Computed values

## C18H15AgN4O4 (P-1)
r2SCAN+rVV10 shifted to the HSE06 gap results
absorption threshold for vertical transitions at α = 1 μm⁻¹: 4.33 eV
calculated energy difference ΔE (absorption onset minus band gap): 0.07 eV
absorption threshold for vertical transitions at α = 10 μm⁻¹: 4.92 eV
linear absorption coefficient (direct transitions, 589 nm): 0.00 per μm
ideal solar conversion efficiency of a 0.5 micron thick PV cell without phonon-assisted absorption: 0.0 %

## Sc2Zr5O13 (R3)
r2SCAN shifted to the HSE06 gap results
absorption threshold for vertical transitions at α = 1 μm⁻¹: 5.61 eV
calculated energy difference ΔE (absorption onset minus band gap): 0.16 eV
absorption threshold for vertical transitions at α = 10 μm⁻¹: 6.01 eV
linear absorption coefficient (direct transitions, 589 nm): 0.00 per μm
ideal solar conversion efficiency of a 0.5 micron thick PV cell without phonon-assisted absorption: 0.0 %

## zircon-type ScAsO4 (I41/amd)
r2SCAN shifted to the HSE06 gap results
absorption threshold for vertical transitions at α = 1 μm⁻¹: 6.42 eV
calculated energy difference ΔE (absorption onset minus band gap): 0.42 eV
absorption threshold for vertical transitions at α = 10 μm⁻¹: 6.99 eV
linear absorption coefficient (direct transitions, 589 nm): 0.00 per μm
ideal solar conversion efficiency of a 0.5 micron thick PV cell without phonon-assisted absorption: 0.0 %

## Na2Be2F7 (sodium beryllium fluoride) (C2/m, no. 12)
r2SCAN shifted to the HSE06 gap results
absorption threshold for vertical transitions at α = 1 μm⁻¹: 3.07 eV
calculated energy difference ΔE (absorption onset minus band gap): 0.20 eV
absorption threshold for vertical transitions at α = 10 μm⁻¹: 3.48 eV
linear absorption coefficient (direct transitions, 589 nm): 0.00 per μm
ideal solar conversion efficiency of a 0.5 micron thick PV cell without phonon-assisted absorption: 3.8 %